DFT results

crystal, symmetry, case, functional, remark, width-normalised ballistic conductance for a chemical potential shift of -0.2 eV [G₀/nm], width-normalised ballistic conductance for a chemical potential shift of -0.1 eV [G₀/nm], width-normalised ballistic conductance for a chemical potential shift of +0.1 eV [G₀/nm], width-normalised ballistic conductance for a chemical potential shift of +0.2 eV [G₀/nm]
Mo (molybdenum), Im-3m, "isolated 0.73 nm thick (111) slab, thickness: 8 atomic layers, top-side adsorbate: ordered N at 5.8 atoms/nm², temperature: 300 K, transport direction: [10-1]", r²SCAN, not checked against measurements, 5.64, 5.02, 3.56, 5.51